Calculated properties

willemite-II Si$_3$N$_4$, neutral missing nitrogen atom, supercell of 28 atoms, under nitrogen-rich conditions by PET-OMat-S (machine-learned potential) => ΔE$_f$ 4.54 eV
InGaS2 (P63mc), sheet, 4 layers by HSE06+D3(BJ) (remark: doubtful) => electron affinity χ 5.09 eV
titanium niobium aluminum carbide TiNbAlC (#164), (11$\bar{2}$0) surface plane, film thickness 6.1 Å by r2SCAN (remark: doubtful: it includes the strain energy of another functional's geometry) => surface energy per unit area 2.61 J/m2
NaCl-type ScBi(001) surface, film thickness 14.9 Å by LDA => density of states within about 0.2 eV of the Fermi energy 0.199 states/eV per atom
Fe-Ni compound Fe$_3$Ni$_2$ (#12) by PBE => mean separation ⟨d⟩ between iron and its 8 closest neighbors 2.459 Å
Ti(110) surface (#225), film thickness 11.5 Å by PBE (remark: doubtful: it includes the strain energy of another functional's geometry) => surface energy per unit area 1.86 J/m2 [expt.: Ti (P63/mmc): mean surface energy 1.7 J/m²]
Cr-Ru-Cu-In compound CrRuCuIn (#99) by PET-OMat-S (machine-learned potential) (remark: not the ground state) => atomic volume 15.4 Å3/atom
B2 RuAl (Pm-3m), (110) surface, 10.5 Å film by WC (remark: doubtful: it includes the strain energy of another functional's geometry) => surface energy per unit area 2.51 J/m2